DFT results

[PBEsol] ZrRu3B [Pm-3m] (remark: without LO-TO splitting): top zone-centre optical mode = 648 1/cm
[PBEsol] Hf2MoNi [P4/mmm] (remark: doubtful: differences from other cells or methods may come from unequal k-meshes, smearings or other settings; without LO-TO splitting): top zone-centre optical mode = 201 1/cm
[PET-MAD-S 1.6 (machine-learned potential)] Ba4Pb2BiAsSb2 [Pm], constrained to the Ba4Hg2BiAsSb2 lattice (remark: without LO-TO splitting): top zone-centre optical mode = 166 1/cm
[HSE12s] Pt3IrSi2 [P-4m2] (remark: without LO-TO splitting): top zone-centre optical mode = 440 1/cm
[PET-OMAD-S (machine-learned potential)] Sn6Si3Ge [R3m], at 3 GPa (remark: without LO-TO splitting): top zone-centre optical mode = 372 1/cm
[PBEsol] Mg2Ga3AlO8 [R3m], -2.25% biaxial strain in the (0001) plane (remark: without LO-TO splitting): top zone-centre optical mode = 742 1/cm
[SevenNet-0 (machine-learned potential)] ScAgS2 [P3m1] (remark: without LO-TO splitting): top zone-centre optical mode = 315 1/cm
[r²SCAN] BaSrPtCl [P21/m] (remark: without LO-TO splitting): top zone-centre optical mode = 138 1/cm
[HSE06] Fr2AuCl5 [P4/mmm] (remark: doubtful: it relaxed to a cell whose proportions differ from the given one's by over 8%; without LO-TO splitting): top zone-centre optical mode = 332 1/cm
[HISS] NbRuIrCo [Pmmm], at 6 gigapascals (remark: without LO-TO splitting): top zone-centre optical mode = 254 1/cm
[r²SCAN] tetragonal yttrium dicarbide [I4/mmm], biaxially strained by -2% in the (001) plane (remark: without LO-TO splitting): top zone-centre optical mode = 1672 1/cm
[MACE-MPA-0 (machine-learned potential)] RbKSn2Sb2 [P4mm] (remark: without LO-TO splitting): top zone-centre optical mode = 98 1/cm
[PBEsol] In4Ga2P5As [P3m1] (remark: without LO-TO splitting): top zone-centre optical mode = 358 1/cm
[r2SCAN+D3(BJ)] MgAu2F8 [C2/m], -4.5% biaxial strain in (001), no Poisson relaxation (remark: without LO-TO splitting): top zone-centre optical mode = 680 1/cm
[PBEsol] NbRu2Al [Fm-3m], +0.8% uniaxial strain parallel to [001] (remark: without LO-TO splitting): top zone-centre optical mode = 307 1/cm
[MACE-MPA-0 (machine-learned potential)] Ti3Pd5 [P4/mmm], +3% biaxial strain in (001), no Poisson relaxation (remark: without LO-TO splitting): top zone-centre optical mode = 212 1/cm
[r²SCAN] LaYO3 [P-3m1], at 7.5 GPa (remark: without LO-TO splitting): top zone-centre optical mode = 574 1/cm
[r²SCAN] Cs3Au2I [Immm], -3% uniaxial strain parallel to [001] (remark: without LO-TO splitting): top zone-centre optical mode = 83 1/cm
[PET-OMat-S (machine-learned potential)] Hf2C [P-31m], constrained to the Ta2C lattice (remark: without LO-TO splitting): top zone-centre optical mode = 706 1/cm
[HSE06] CdRhNiIn [F-43m] (remark: without LO-TO splitting): top zone-centre optical mode = 187 1/cm
[r²SCAN] MgBeGe2P4 [I-4], -3.6% biaxial strain in (001), no Poisson relaxation (remark: without LO-TO splitting): top zone-centre optical mode = 596 1/cm
[HISS] VTiCN [R3m], at 7.5 gigapascals (remark: without LO-TO splitting): top zone-centre optical mode = 780 1/cm
[PET-OMAD-S (machine-learned potential)] Zn2Y2Cu2As3P [Cm], +1% biaxial strain in the (001) plane (remark: without LO-TO splitting): top zone-centre optical mode = 291 1/cm
[r²SCAN] NaAg2ScCl6 [R3] (remark: without LO-TO splitting): top zone-centre optical mode = 284 1/cm